When trigonal ordered Hf₀.₅Ti₀.₅S₂ in P-3m1 is calculated with LDA, the K0 is 44 GPa.
When NbMnB2 in Amm2 is calculated with PET-OMat-S (machine-learned potential), the K0 is 237 GPa.
We ran GFN1-xTB (tight binding) on trigonal ordered ZrS₀.₅Se₁.₅ in P-3m1 (P-3m1 site ordering, fraction of unlike pairs = 25%) (remark: doubtful: it relaxed to a cell whose proportions differ from the given one's by over 8%) and found that its K0 is 42 GPa.
When tetragonal ruthenium nickel silicide Ru₂NiSi₆ in I4/mmm is calculated with PBEsol, the K0 is 176 GPa.
We ran PBE+D3(BJ) on Al2AsBi in P-4m2 and found that its K0 is 56 GPa.
Experimentally, Ir (Fm-3m) has a bulk modulus of 355 GPa (fcc, 300 K). We ran revPBE on fcc Ir in Fm-3m and found that its K0 is 338 GPa.
When orthorhombic ordered AlAs₀.₂₅Sb₀.₇₅ in Amm2 is calculated with PET-MAD-S 1.6 (machine-learned potential), the K0 is 54 GPa.
When rhombohedral Sn₂Si₃CGe₄ in R3m is calculated with PET-MAD-S 1.6 (machine-learned potential), the K0 is 71 GPa.